Simulation summary

formula  system  theory  remark  result
gaseous Zr(OiPr)3⁺  singlet, cation of: triisopropoxozirconium  ωB97X-D3(BJ)  -  Hirshfeld charge on the Zr atom 1.14 e; Hirshfeld charge on each isopropoxo ligand -0.05 e
gaseous Zr(NEt2)⁺  triplet, rearranged, cation of: (diethylamido)zirconium  ωB97X-D3(BJ)  -  Hirshfeld charge on the Zr atom 0.80 e; Hirshfeld spin population on the Zr atom 1.91
gaseous ZrMe2⁺  doublet, cation of: dimethylzirconium  ωB97X-D3(BJ)  -  Hirshfeld charge on the Zr atom 1.08 e; Hirshfeld charge on each methyl ligand -0.04 e; Hirshfeld spin population on the Zr atom 0.95; Hirshfeld spin population on each methyl ligand 0.02
gaseous Zr(NMe2)3⁺  singlet, cation of: tris(dimethylamido)zirconium  ωB97X-D3(BJ)  -  Hirshfeld charge on the Zr atom 0.90 e; Hirshfeld charge on each dimethylamido ligand 0.04 e
gaseous ZrCl4(OH2)⁺  doublet, cation of: aquatetrachlorozirconium  ωB97X-D3(BJ)  -  Hirshfeld charge on the Zr atom 0.68 e; least positive Hirshfeld charge on one Cl atom -0.08 e; most positive Hirshfeld charge on one Cl atom 0.09 e; Hirshfeld charge on the aqua ligand 0.34 e; Hirshfeld spin population on the Zr atom 0.00; lowest Hirshfeld spin population on one Cl atom 0.00
gaseous ZrCl3(NCO)  name: trichloro(isocyanato)zirconium  ωB97X-D3(BJ)  -  Hirshfeld charge on the Zr atom 0.73 e; Hirshfeld charge on each Cl atom -0.17 e; Hirshfeld charge on the isocyanato ligand -0.23 e
gaseous ZrCl3(Me-amd)⁺  doublet, cation of: trichloro(N,N'-dimethylacetamidinato)zirconium  ωB97X-D3(BJ)  -  Hirshfeld charge on the Zr atom 0.67 e; least positive Hirshfeld charge on one Cl atom -0.14 e; most positive Hirshfeld charge on one Cl atom -0.12 e; Hirshfeld charge on the N,N'-dimethylacetamidinato ligand 0.71 e; Hirshfeld spin population on the Zr atom 0.01; lowest Hirshfeld spin population on one Cl atom 0.00
gaseous ZrH(NHMe)3  name: hydridotris(methylamido)zirconium  ωB97X-D3(BJ)  -  Hirshfeld charge on the Zr atom 0.60 e; Hirshfeld charge on the lone H on the central Zr -0.21 e; Hirshfeld charge on each methylamido ligand -0.13 e
gaseous ZrCpCl⁻  quartet, anion of: chloro(cyclopentadienyl)zirconium  ωB97X-D3(BJ)  a ground state's spin is unsure  Hirshfeld charge on the Zr atom -0.02 e; Hirshfeld charge on the cyclopentadienyl ligand -0.56 e; Hirshfeld charge on the Cl atom -0.42 e; Hirshfeld spin population on the Zr atom 2.34; Hirshfeld spin population on the cyclopentadienyl ligand 0.61; Hirshfeld spin population on the Cl atom 0.05
gaseous Zr(CH2SiMe3)Cl3⁺  doublet, rearranged, cation of: trichloro(trimethylsilylmethyl)zirconium  ωB97X-D3(BJ)  -  Hirshfeld charge on the Zr atom 0.61 e; least positive Hirshfeld charge on one Cl atom -0.10 e; most positive Hirshfeld charge on one Cl atom -0.09 e; Hirshfeld spin population on the Zr atom 0.11; lowest Hirshfeld spin population on one Cl atom 0.01; highest Hirshfeld spin population on one Cl atom 0.03
gaseous ZrO2  name: zirconium dioxide  ωB97X-D3(BJ)  -  Hirshfeld charge on the Zr atom 1.04 e; Hirshfeld charge on each O atom -0.52 e
gaseous Zr(NCO)4⁻  doublet, anion of: tetrakis(isocyanato)zirconium  ωB97X-D3(BJ)  -  Hirshfeld charge on the Zr atom 0.75 e; Hirshfeld charge on each isocyanato ligand -0.44 e; Hirshfeld spin population on the Zr atom 0.79; Hirshfeld spin population on each isocyanato ligand 0.05